{"formula": "Zr₂SrBaO₆", "sg": "Amm2", "case": "+2.4% [001] uniaxial strain", "xc": "DFT (r2SCAN)", "mean atomic volume [Å³ per atom]": 14.7}
{"formula": "AsGaB2N4", "sg": "Pm", "xc": "DFT (PBEsol)", "mean atomic volume [Å³ per atom]": 8.8}
{"formula": "PbZnSeTe", "sg": "R3m", "xc": "AM05", "mean atomic volume [Å³ per atom]": 26.0}
{"formula": "NbTaNa₂O₆", "sg": "Pmm2", "xc": "DFT (PBEsol)", "mean atomic volume [Å³ per atom]": 12.3}